Task: estimate the DFT-PBEsol result for interstitial B at the 1/2⟨110⟩ edge dislocation in Rh [Fm-3m] (Burgers vector 1/2⟨110⟩, line along ⟨112⟩, glide plane (111), one defect per 9.3 Å of line) (remark: the same calculation in r2SCAN missed its lab check in other metals).
Answer: defect–dislocation binding energy, positive for attraction 0.81 eV

Q: What does r2SCAN+rVV10 give for a 4-layer stack of MoS2 in AbA BcB CbC BaB stacking (sites lettered from the bottom, anions in capitals) (remark: not checked against measurements)?
A: The VBM at Γ relative to the vacuum level above is -5.601 eV, the layer 1 character of the valence-band maximum (bottom layer = 1) is 7 %, the layer 2 character of the valence-band maximum (bottom layer = 1) is 34 %, the layer 3 character of the valence-band maximum (bottom layer = 1) is 43 %, the layer 4 character of the valence-band maximum (bottom layer = 1) is 15 % and the energy of the conduction band bottom at K with the top-side vacuum level set to zero is -4.494 eV.

Task: estimate the ωB97M-V//r2SCAN+rVV10 result for the reaction Mg* + Cl* + Hacac(g) → Mg(acac)* + HCl(g) at a top Mg atom (originally bonded to 5 Cl) on MgCl2(10-14) (1.56 nm² cell) (remark: not checked against measurements).
Answer: ΔE_uptake of the ligand -0.23 eV

Q: What does optB86b-vdW give for a 5-layer stack of GaS in AbbA BccB AbbA BccB AbbA stacking (sites lettered from the bottom, anions in capitals) (remark: not checked against measurements)?
A: The valence-band maximum (VBM) vs. vacuum above the slab is -5.836 eV and the conduction-band minimum (CBM) measured from the upper-surface vacuum level is -4.093 eV.

Q: What does LAK on r2SCAN geometries give for SiGe:Bi (F-43m, N_Bi = 2.2×10²⁰ cm⁻³, 0.926% of Si sites) (periodically doped ordered alloy, neutral impurities, r2SCAN cell parameters from before doping, excluding SOC) (remark: not checked against measurements)?
A: The Fermi-surface band velocity as a fraction of the undoped band's, corrected for folding by the dopant superlattice is 1, the spectral weight retained by the unfolded band at E_F is 83 %, the Bi-projected weight of the band at E_F is 1.4 % and the band weight on replaced host atom (undoped, at FS) is 0.4 %.

Task: estimate the transition-state theory on optB88-vdW//r2SCAN+rVV10 result for the reaction O-H* + HfCl4 → O-HfCl3* + HCl at a full inhibitor layer of HCOOH (bound by HCOOH + OH* → CHO2* + H2O; 4.1 per nm²), less one molecule per cell, on amorphous SiO2 film surface with an areal OH density of 4.1/nm² (1.45 nm² surface unit cell, gas-phase pressure of 10 Pa) (remark: not checked against measurements; one patch of a glass that a learned potential made; the slab has a lower form; with estimated vibrations).
Answer: log10 of the net rate per site in s⁻¹ at 150 °C, ignoring competing reactions 4.1, log10 of the net rate per site in s⁻¹ at 250 °C, ignoring competing reactions 3.9 and log10 of the net rate per site in s⁻¹ at 350 °C, ignoring competing reactions 3.5

Task: estimate the r2SCAN+rVV10//rev-vdW-DF2 result for the surface reaction cyclo[C(O)CCHCHCHCHCHCH](ads) → cyclo[C(O)CCCHCHCHCHCH](ads) + H(ads) on Cu(111) (remark: the same calculation in rev-vdW-DF2 missed its lab check).
Answer: activation barrier relative to the adsorbed reactant 1.46 eV

Q: What does r2SCAN+rVV10 give for the band of the antisymmetric Ge-H stretch of GeH3 bonded to Si (2 modes per cell) at the reacting site after the step GeH4(g) → GeH3* + H* (at two neighbouring top atoms (bare Si and bare Si)) on Si(111) surface with all other sites capped by H (supercell cross-section 1.2 nm²) (remark: the product may have lower forms)?
A: The harmonic vibrational frequency (intensity-weighted average) is 2139 1/cm, the anharmonic frequency (Morse estimate) is 2061 1/cm and the harmonic freq. (deuterated, H → D) is 1525 1/cm.

Q: What does r2SCAN ΔSCF on r2SCAN+rVV10 geometries give for a C atom (in C2H5Zn; bonded to 3 H and C) of reacted ZnEt2 (split into C2H5Zn (on Ir) and C2H5 (on Ir)) on clean Ir(111) (adsorbate coverage of 0.98 per nm²) (remark: not checked against measurements; other products may be lower)?
A: The C 1s binding energy shift relative to C bonded to 3 H and C in gas-phase diethylzinc, after adding the work function of the adsorbate-free surface is -1.11 eV, the initial-state part of the C 1s shift (relative to C bonded to 3 H and C in gaseous ZnEt2, after adding the adsorbate-free surface's work function) is 0.68 eV and the final-state (screening) part of the C 1s shift (relative to C bonded to 3 H and C in gaseous ZnEt2, after adding the adsorbate-free surface's work function) is -1.79 eV.

Q: What does r2SCAN+rVV10 give for orthorhombic antipolar HfO2 (space group No. 61, Pbca) containing magnesium on 3.12% of its cation sites and charge-balancing oxygen vacancies on 1.56% of its O sites (in-plane lattice fixed to the polar phase's (111) plane at +3% biaxial strain, most stable orientation of this phase, one Hf31MgO63 special quasirandom structure)?
A: The cell volume per cation is 34.21 Å^3 and the average biaxial film stress σ_f (compressive negative) is 11.4 GPa.

Task: estimate the r2SCAN with HSE06 band edges result for a H_N center in Si2CN4 (silicon carbodiimide nitride) [Aea2] (substitutional site 8b, coordination number 1 with C ligands, mean bond length at the site 1.21 Å) (remark: a further charge may be stable; the carriers may be the host's own; a charge may not be stable).
Answer: minimum stable charge q_min -2 e

Q: What does r2SCAN with HSE06 band edges give for a Mn_i center in diamond-cubic germanium (at the chemical-potential limit giving the lowest formation energy, Δμ(Mn) = -0.45 eV (elemental reference)) (remark: an unsure finite-size correction; a lower state may be missing; the defect may not keep this charge in a larger cell; not checked against measurements)?
A: The defect formation energy of the -1 charge state for E_F at the valence band edge is 4.23 eV.

Q: What does ωB97X-D3(BJ) give for gaseous AsS2⁻ (singlet, anion of: arsenic disulfide)?
A: The As–S interatomic distance (central atom to ligand) is 2.083 Å and the angle S-As-S is 113 degrees.

Task: estimate the DFT-r2SCAN result for wurtzite GaN with Li on 12.5% of the cation sites and Zr on 25% of the cation sites (stress-free, one quasi-random Ga30Zr12Li6N48 cell) (remark: not checked against measurements).
Answer: √(C_33^D/ρ) 6.20 km s⁻¹

Task: estimate the PBEsol ΔSCF on r2SCAN+rVV10 geometries result for an N atom (bonded to C and N, and to Ti of the surface) of intact adsorbed 1,2,4-triazole on bare TiN(100) (coverage 0.86 per nm²) (remark: not checked against measurements).
Answer: core-level N 1s binding-energy shift (relative to N bonded to C and N in gaseous triazole, after adding the adsorbate-free surface's work function) -2.52 eV

Task: estimate the DFT-r2SCAN result for a Ga dangling bond (backed by two As and one O) with added H near the interface of Al2O3 on cation-terminated In0.5Ga0.5As(001) (0.3 Å into In0.5Ga0.5As from its cation-terminated (001) underside, which forms interface 2 with Al2O3) (remark: one site in one model; a lower structure may be missing; not checked against measurements).
Answer: hydrogen binding energy (positive when bound, relative to the free atom) for a charge-conserving reaction at q = 0 3.02 eV, energy gain upon attaching an isolated hydrogen atom with the electron chemical potential at the VBM of In0.5Ga0.5As 2.15 eV, H binding energy E_b (free-atom reference, positive if bound, E_F at In0.5Ga0.5As midgap) 2.25 eV and binding energy with respect to free atomic hydrogen for a Fermi level at the In0.5Ga0.5As conduction-band edge (positive means favourable) 2.35 eV